Computed values

| Compound | Case | Theory | Remark | Shortest P-O bond distance [Å] | Largest bond length d(P–O) [Å] | Bonded P–C distance [Å] | Height relative to the topmost heavy atom of the surface before adsorption [Å] |
|---|---|---|---|---|---|---|---|
| amorphous HfO2 with 6.7 OH groups/nm² | P atom (in C4H10O3P; bonded to 3 O and C) of reacted BuPO3H2 (split into C4H10O3P (on Hf) and H (on O)), coverage 0.42 per nm² | r2SCAN+rVV10 | one small patch, and a learned potential made the glass; other products may be lower | 1.52 | 1.56 | 1.79 | 0.1 |